Computed values

A substitutional lithium impurity at the carbon site (Li<sub>C</sub>) in 4H-SiC (polytype 4H, site C(k), defect charge +3, Li relaxed off-site (akin to interstitial + adjacent vacancy), scattering by free carriers excluded, direction-averaged) was studied in PBEsol (partly with r2SCAN force constants) + T-matrix and Boltzmann transport (remark: the same calculation in r2SCAN missed its lab check on dopants that give free carriers; the defect's scattering is probably a little low; from a small supercell, whose images affect the defect strongly), where its critical defect concentration for a 10% drop in κ<sub>L</sub> at 300 K equals 2.1e+18 per cm³ and its critical defect concentration for a 50% drop in κ<sub>L</sub> at 300 K equals 4.1e+19 per cm³.